Crystal & Symmetry & Functional & Result \\
\hline
V$_{2}$Pd$_{3}$Pt & #25 & r2SCAN meta-GGA & Drude plasma energy ħΩ_p 3.41 eV; root mean square (RMS) electron velocity on the Fermi surface 3.23 ×10⁵ m/s; electrical resistivity times electron MFP 15.4 ×10⁻¹⁶ Ω m²; minimum plasma energy ħω_p 2.72 eV; maximum Drude plasma frequency 3.95 eV; resistivity–mean free path product along the best axis 13.7 ×10⁻¹⁶ Ω m² \\
Zr$_{3}$GeO & #63 & r2SCAN meta-GGA & CIELAB lightness 77; a* value -4; CIELAB b* 6; C*$_{ab}$ 7 \\
C$_{14}$H$_{16}$N$_{2}$ & #14 & r2SCAN+rVV10 & formation energy relative to the convex hull 140 meV per atom; cohesion energy 4.89 eV/atom; theoretical density 1.31 g/cm³ \\
Mn$_{2}$Ir & #62 & r2SCAN meta-GGA & mean atoms-in-molecules (AIM) charge on Mn 0.63 e; mean atoms-in-molecules (AIM) charge on Ir -1.25 e \\
Y2Cu2Sn & Cmmm & r2SCAN meta-GGA & modulus of rigidity 33.8 GPa; Young's modulus 88.7 GPa; lateral contraction ratio ν 0.31; theoretical density 6.63 g/cm³; bulk modulus 77.8 GPa; elastic anisotropy index Aᵁ 0.61 \\
Hf$_{6}$ZrNb & #38 & r2SCAN meta-GGA & 5d-projected local density of states at the Fermi level per eV per hafnium atom 0.68; 4d-projected local density of states at the Fermi level per eV per zirconium atom 0.81; 4d-projected local density of states at the Fermi level per eV per niobium atom 0.97 \\
Ba$_{7}$Pt$_{5}$ & #12 & r2SCAN meta-GGA & 5d-projected local density of states at the Fermi level per eV per barium atom 0.53; 5d-projected local density of states at the Fermi level per eV per platinum atom 0.057 \\
Li$_{2}$BaSbH & #63 & r2SCAN meta-GGA & volume per atom 21.6 Å³ per atom \\